Within PBEsol, tetragonal PdPt3 (P4/mmm) (fixed PdNi3 cell) is found to have a ρ_0λ within the basal plane of 3.319 10⁻¹⁶ Ω m² and a ρ_0 × λ (∥ c) of 3.367 10⁻¹⁶ Ω m².
Within PBE, TaZrC2 (P4/mmm) (on the lattice of TaNbC2) is found to have a ρ_0λ within the basal plane of 9.870 10⁻¹⁶ Ω m² and a ρ_0 × λ (∥ c) of 9.065 10⁻¹⁶ Ω m².
Within PBEsol, hexagonal RuCu (P-6m2) is found to have a ρ_0λ within the basal plane of 4.136 10⁻¹⁶ Ω m² and a ρ_0 × λ (∥ c) of 5.863 10⁻¹⁶ Ω m².
Within PBE, tetragonal TiS (P4/nmm) (fixed ZrS cell) is found to have a ρ_0λ within the basal plane of 5.994 10⁻¹⁶ Ω m² and a ρ_0 × λ (∥ c) of 88.27 10⁻¹⁶ Ω m².
trigonal TaWN (P3m1) (fixed TaWC cell) was studied in PBE, where its ρ_0λ within the basal plane equals 7.152 10⁻¹⁶ Ω m² and its ρ_0 × λ (∥ c) equals 5.616 10⁻¹⁶ Ω m².
Within PBEsol, alpha-Zr (P63/mmc) (at 8 GPa) is found to have a ρ_0λ within the basal plane of 12.66 10⁻¹⁶ Ω m² and a ρ_0 × λ (∥ c) of 7.920 10⁻¹⁶ Ω m².
1T-TaS2 was studied in PBE+D3(BJ), where its ρ_0λ within the basal plane equals 9.657 10⁻¹⁶ Ω m² and its ρ_0 × λ (∥ c) equals 33.93 10⁻¹⁶ Ω m².
tetragonal CuAl3 (P4/mmm) was studied in PBEsol, where its ρ_0λ within the basal plane equals 6.565 10⁻¹⁶ Ω m² and its ρ_0 × λ (∥ c) equals 8.546 10⁻¹⁶ Ω m².
RbBi (P4/mmm) was studied in PBEsol, where its ρ_0λ within the basal plane equals 12.42 10⁻¹⁶ Ω m² and its ρ_0 × λ (∥ c) equals 72.14 10⁻¹⁶ Ω m².
hexagonal ScC2 (P6/mmm) (fixed ScB2 cell) was studied in PBEsol, where its ρ_0λ within the basal plane equals 4.817 10⁻¹⁶ Ω m² and its ρ_0 × λ (∥ c) equals 9.185 10⁻¹⁶ Ω m².
Within PBEsol, trigonal AlWCO (P3m1) is found to have a ρ_0λ within the basal plane of 12.34 10⁻¹⁶ Ω m² and a ρ_0 × λ (∥ c) of 22.65 10⁻¹⁶ Ω m².
Within PBE, rhombohedral Ca2N (R-3m) is found to have a ρ_0λ within the basal plane of 22.49 10⁻¹⁶ Ω m² and a ρ_0 × λ (∥ c) of 252.9 10⁻¹⁶ Ω m².
Within WC, hcp Hf is found to have a ρ_0λ within the basal plane of 15.11 10⁻¹⁶ Ω m² and a ρ_0 × λ (∥ c) of 11.43 10⁻¹⁶ Ω m².
L1₁-ordered PtCu (at p = 9 GPa) was studied in PBEsol, where its ρ_0λ within the basal plane equals 6.403 10⁻¹⁶ Ω m² and its ρ_0 × λ (∥ c) equals 14.02 10⁻¹⁶ Ω m².
Within PBEsol, AgCu2Al (R3m) is found to have a ρ_0λ within the basal plane of 9.923 10⁻¹⁶ Ω m² and a ρ_0 × λ (∥ c) of 10.45 10⁻¹⁶ Ω m².
trigonal Al2Ni (P-3m1) was studied in PBEsol, where its ρ_0λ within the basal plane equals 9.607 10⁻¹⁶ Ω m² and its ρ_0 × λ (∥ c) equals 8.805 10⁻¹⁶ Ω m².
Within PBEsol, tetragonal AuCu (P4/mmm) (fixed NiCu cell) is found to have a ρ_0λ within the basal plane of 8.564 10⁻¹⁶ Ω m² and a ρ_0 × λ (∥ c) of 6.714 10⁻¹⁶ Ω m².
Within PBE, L10 TiGa is found to have a ρ_0λ within the basal plane of 8.624 10⁻¹⁶ Ω m² and a ρ_0 × λ (∥ c) of 12.63 10⁻¹⁶ Ω m².
hexagonal close-packed Y (at p = 8 GPa) was studied in RPBE, where its ρ_0λ within the basal plane equals 12.13 10⁻¹⁶ Ω m² and its ρ_0 × λ (∥ c) equals 5.368 10⁻¹⁶ Ω m².
CdI2-type RhTe2 was studied in PBE+D3(BJ), where its ρ_0λ within the basal plane equals 10.27 10⁻¹⁶ Ω m² and its ρ_0 × λ (∥ c) equals 16.26 10⁻¹⁶ Ω m².
TiW3 (R-3m) was studied in PBEsol, where its ρ_0λ within the basal plane equals 7.497 10⁻¹⁶ Ω m² and its ρ_0 × λ (∥ c) equals 5.835 10⁻¹⁶ Ω m².
hexagonal close-packed Zn was studied in PBE, where its ρ_0λ within the basal plane equals 11.12 10⁻¹⁶ Ω m² and its ρ_0 × λ (∥ c) equals 7.178 10⁻¹⁶ Ω m².
rhombohedral AgSbTe2 (R-3m) was studied in PBEsol, where its ρ_0λ within the basal plane equals 23.36 10⁻¹⁶ Ω m² and its ρ_0 × λ (∥ c) equals 22.42 10⁻¹⁶ Ω m².
Within PBEsol, rhombohedral AgNiCu2 (R-3m) (fixed CoNiCu2 cell) is found to have a ρ_0λ within the basal plane of 6.492 10⁻¹⁶ Ω m² and a ρ_0 × λ (∥ c) of 9.967 10⁻¹⁶ Ω m².